compound & symmetry & system & theory & remark & result \\
\hline
YSi3O & P-3m1 & - & r²SCAN & - & density 3.42 g/cm³; energy relative to competing phases 21 meV/atom; energy of cohesion 5.59 eV/atom \\
CaNa4Pd & Cmcm & - & r²SCAN & - & magnetization M 0.00 μB/atom \\
AlLiMg2O4 & Cmmm & (100) surface & r2SCAN+rVV10 & - & surface energy γ 1.30 J/m2 \\
MgCdSb2 & P212121 & temperature: 900, bands: hse06, carriers: holes, doping: 19 & strained cells' stresses (r2SCAN) & - & longitudinal modulus used as AMSET input 72 GPa \\
Ba6O8Zr & Fm-3m & - & r²SCAN & - & incompressibility 80 GPa \\
O2Si7Y2 & R-3m & - & r²SCAN & - & ΔHf -1.25 eV/atom \\
Ge2N2O2Zn & R-3m & - & HSE06+D3 & - & calculated band-gap energy 3.83 eV \\
IrMoO4 & Cmmm & - & r2SCAN+U & - & maximum atomic magnetic moment μ_max 1.09 μB; spontaneous magnetization 0.19 T; magnitude of the spin polarisation of the Fermi-level density of states 39 %; energy gain of the FM state over the most stable alternative spin configuration 21 meV per magnetic atom \\
C8Nb7V & Fm-3m & - & r²SCAN & - & calculated band-gap energy 0.00 eV \\
F3Li3MgNiO2 & P2/m & - & r²SCAN & - & maximum atomic magnetic moment μ_max 1.60 μB; spontaneous magnetization 0.00 T; energy gain of the FM state over the most stable alternative spin configuration -79 meV per magnetic atom \\
AgBaCuSiTe4 & Cc & - & HSE & - & κL along the highest-κL direction (BTE, HSE06, 300 K) 0.80 W/(m K) \\
Ca2O8Ti3 & C2/m & - & Boltzmann equation in r2SCAN & - & Wigner coherence term as a fraction of the total lattice thermal conductivity at 300 K (r2SCAN, Boltzmann transport) 25.05 %; κL,max/κL,min at 300 K (r2SCAN, BTE) 1.31; lowest directional κL at 300 K (r2SCAN, phonon BTE) 2.79 W/(m K); average frequency-normalised phonon linewidth at 300 K (Boltzmann transport, r2SCAN) 7.22 %; directionally averaged lattice contribution to the thermal conductivity at 300 K (DFT, r2SCAN) 3.2 W/(m K) \\
Ba2NbO6Ta & Fm-3m & - & r2SCAN, from the optical spectrum & - & conduction-electron plasma energy 2.99 eV \\
hexagonal HfPRu & - & - & r²SCAN & - & cell volume per atom 14.9 Å³ per atom \\
GeTi2 & P-62m & - & r²SCAN & - & density 5.74 g/cm³; energy relative to competing phases -4 meV/atom; energy of cohesion 5.09 eV/atom; electronic density of states at the Fermi level N(EF) 0.54 per eV per atom \\
AsCs3Te4 & Pnma & (013) surface & r2SCAN+rVV10 & - & surface energy γ 0.26 J/m2 \\
Br2InRb & Pnma & - & harmonic phonons in HSE06+D3 (as a correction to r2SCAN+rVV10's) & - & lowest HSE06 optical phonon frequency at Γ (negative if imaginary) -12 cm-1; highest Γ-point phonon frequency without LO-TO splitting (HSE06) 234 cm-1; phonon ω_min over cell-doubling q (HSE06, < 0 if imaginary) -9 cm-1; HSE06 most negative phonon frequency (0 if no imaginary modes) -12 cm-1; HSE06 maximum phonon frequency ω_max 234 cm-1 \\
La2O12SbTa2Y & C2/c & - & HSEsol & without LO-TO splitting & highest-frequency Γ mode without LO–TO splitting 830 cm-1 \\
Fe3Ni & P4/mmm & - & r²SCAN & - & magnetization M 2.32 μB/atom \\
MgNiO2 & P4/mmm & temperature: 300, grain: 20 & Boltzmann equation in the hybrid HSE06 & - & average phonon linewidth-to-frequency ratio at 300 K from the Boltzmann transport equation with HSE06 1.11 %; relative coherence contribution to the lattice thermal conductivity at 300 K (BTE, HSE06) 0.64 % \\
As4MgZn5 & I41cd & - & r2SCAN+rVV10 & - & density 5.25 g/cm³; energy relative to competing phases 21 meV/atom; energy of cohesion 2.54 eV/atom \\
ScZrZnGa3Al10 & P4mm & - & r²SCAN & - & calculated band-gap energy 0.00 eV \\
BaCu2Ge2O7 & Pnma & - & r2SCAN+U & - & magnetization M 0.00 μB/atom \\
Nb2MoSe & P4/nmm & - & r²SCAN & - & density 8.04 g/cm³; energy relative to competing phases 88 meV/atom; energy of cohesion 5.69 eV/atom; electronic density of states at the Fermi level N(EF) 0.63 per eV per atom \\